low-density amorphous InGaZnO4 (5.24 g/cm³), O atom (bonded to 1 In and 2 Ga; to 2 In and 2 Ga without the defect; 2.92 Å from the defect) at an O vacancy holding two H (charge +2; as one H on metal and a hydroxyl; the missing O was bonded to 2 In and 2 Zn; nearest metals Zn at 1.9 Å, Zn at 2.0 Å, In at 2.3 Å, In at 2.7 Å and Ga at 3.5 Å) by HSE06 on r2SCAN geometries (remark: such values missed their lab check; a learned potential made the glass) → quadrupole coupling C_Q of ¹⁷O -2.57 MHz